First-principles data

Na4SSe (P4/mmm, no. 123), (101) slab, d_slab = 7.7 Å | r2SCAN | electron affinity: 1.4 eV
Ga6TiW (C2/m, no. 12), (010) slab, d_slab = 7.6 Å | r2SCAN | density of states within about 0.2 eV of the Fermi level: 0.566 states/eV per atom
β-trisilicon tetranitride, (0001) slab, d_slab = 4.3 Å | r2SCAN | ionization potential: 6.0 eV
niobium(IV) carbide (NbC) (F-43m, no. 216), (110) slab, d_slab = 6.8 Å | PBE | mean distance to the nearest neighbour: 2.031 Å | distance between the film's outermost nuclei: 5.136 Å | shortest distance between two atoms: 2.017 Å
Ag3Al4 (I4/mmm, no. 139), cadmium-for-aluminum substitution (next to 4 Ag and 8 Al), sublattice concentration 1/20 | PBEsol | substitution energy: 0.3 eV
AlC2CdTi4 (P-6m2, no. 187) | PBE | lattice constant a: 3.083 Å | lattice constant c: 14.16 Å
α-MnS (Fm-3m), P substituting for S, 1 in 16 | PBE (remark: not the ground state) | lattice constant a: 5.066 Å | mean distance from the doped site to its 6 nearest neighbours: 2.464 Å | change in volume per atom: -2.251 %
rock-salt yttrium monoarsenide (Fm-3m, no. 225), tellurium-for-arsenic substitution, sublattice concentration 1/16 | r2SCAN | density of states within about 0.4 eV of the Fermi level: 0.118 states/eV per atom
AuPtSn2 (P-3m1, no. 164) | PBE | lattice constant a: 4.289 Å | lattice constant c: 5.579 Å | density: 11.76 g/cm³ | mean distance to the nearest neighbour: 2.786 Å | shortest distance between two atoms: 2.784 Å
HfSe4V (P2_1/c, no. 14), (001) slab, d_slab = 11.9 Å | r2SCAN (remark: doubtful: it includes the strain energy of another functional's geometry) | surface energy: 0.6 J/m2
BrSb2ScSe4, isolated sheet | rev-vdW-DF2 | ionization potential: 5.4 eV
FeMnNi2 (Pmmm, no. 47), (110) slab, d_slab = 6.0 Å | PBEsol (remark: not the ground state) | work function: 4.8 eV
Sn2W (P6_222, no. 180) | r²SCAN+rVV10 (remark: doubtful: it includes the strain energy of another functional's geometry) | formation energy: 0.5 eV/atom
Ga3InSSe3 (P3m1, no. 156), mercury-for-indium substitution, sublattice concentration 1/4 | PBE+D3(BJ) | calculated widest gap near the Fermi level: 0.541 eV | calculated gap between filled and empty levels: 0.000 eV
marcasite-type chromium diantimonide, (010) slab, d_slab = 6.8 Å | LDA | density of states within about 0.2 eV of the Fermi level: 0.715 states/eV per atom | spin polarisation near the Fermi level: 40.31 % | largest spin moment on one atom: 3.388 μB
NaPb (P4/mmm, no. 123) | r2SCAN | density of states within about 0.2 eV of the Fermi level: 0.427 states/eV per atom | mean Fermi velocity: 11.14 10⁵ m/s